1. Sr₃V₂H₂O₅ in #71: r2SCAN minimum V–H interatomic distance 1.83 Å, minimum V–O interatomic distance 1.95 Å, minimum Sr–O interatomic distance 2.49 Å
2. Pb₂PdCl₆ in #14: r2SCAN+rVV10 minimum Pd–Cl interatomic distance 2.32 Å, minimum Pb–Cl interatomic distance 2.82 Å
3. Nb₃O₅ in #9: r2SCAN minimum Nb–O interatomic distance 2.00 Å
4. HfSn₂F₈ in #12: r2SCAN+rVV10 minimum Hf–F interatomic distance 2.00 Å, minimum Sn–F interatomic distance 2.09 Å
5. Ag3SI in R3: r2SCAN minimum Ag–S interatomic distance 2.54 Å, minimum Ag–I interatomic distance 3.03 Å
6. CuAlP₂S₆ in #146: r2SCAN+rVV10 minimum P–S interatomic distance 2.03 Å, minimum Cu–S interatomic distance 2.20 Å, minimum Al–S interatomic distance 2.39 Å
7. FeSn(BO₃)₂ in #2: r2SCAN+U minimum B–O interatomic distance 1.38 Å, minimum Sn–O interatomic distance 2.06 Å, minimum Fe–O interatomic distance 2.14 Å
8. Ruddlesden-Popper Sr₂CoO₄: r2SCAN minimum Co–O interatomic distance 1.90 Å, minimum Sr–O interatomic distance 2.50 Å